[HSE06] Ag2CuRhF6 (silver copper rhodium fluoride) in P21/c: calculated Eg^dir = 1.67 eV, calculated energy gap including spin-orbit interaction = 1.44 eV
[r²SCAN] Sc2NiSn intermetallic in P21/m: lightness in the CIE L*a*b* color space = 75, a* = 2, b* = 3, chroma (C*ab) = 3